The reaction SiH2Cl2(g) → SiHCl2* + H* (dissociative adsorption; SiHCl2 goes to the C atom and H to the Si atom) at an atom of a step's edge and the lower terrace's nearest (bare C and bare Si) on H-covered 4H-SiC(0001) with bilayer steps, apart from the reacting sites (2.62 nm² surface cell) was studied in r²SCAN+rVV10, where its zero-point vibrational contribution to the activation energy out of the adsorbed precursor state equals -0.01 eV, its zero-point energy correction to the transition-state energy relative to the separated reactants equals 0.00 eV, its zero-point vibrational energy (ZPVE) correction to the adsorption energy of the reactant before it reacts equals 0.00 eV and its ZPE correction to the reaction energy, separated reactants → product equals 0.10 eV.

Within r²SCAN+rVV10, ZnMe2 adsorbed on fluorinated α-Al2O3(0001), with 15.3 bridging F per nm² (molecular adsorbate, areal density 0.73 nm⁻²) is found to have a deformation energy of the substrate of 0.00 eV, an adsorbate distortion energy of 0.00 eV, an interaction energy (E<sub>int</sub>) of the distorted fragments, adsorbate and surface of -0.30 eV and a nonlocal dispersion component of E<sub>ads</sub> of -0.21 eV.

Within r²SCAN, an O atom (bonded to 1 In and 3 Zn; 2.63 Å from the defect) at interstitial H (charge -1; as H on metal; nearest metals In at 1.9 Å, Zn at 2.1 Å, Ga at 2.1 Å, Zn at 2.3 Å and In at 3.1 Å) in am-InGaZnO<sub>4</sub> (remark: not checked against measurements; a learned potential made the glass; usually not the lowest form at this charge; without the cell's charged background, about 0.2 eV higher per unit of positive charge; with the core hole its sign may differ) is found to have a ΔE<sub>B</sub>(O 1s, initial state) with respect to the pristine-film O average of 0.10 eV and an initial-state O 1s core-level binding energy shift relative to the same atom in the defect-free structure of -0.23 eV.

the aqueous cleavage of the Si-F bond of Si(OH)3-F by water (helped by F⁻) (1 M etchant, 3 more waters treated explicitly, associative channel) was studied in ωB97M-V/C-PCM//B3LYP-D4 (remark: this method missed its lab check; the vibrations don't confirm a saddle), where its ΔG of TS2 vs. separated reactants (H transfer, 25 °C) equals 32.3 kJ mol⁻¹.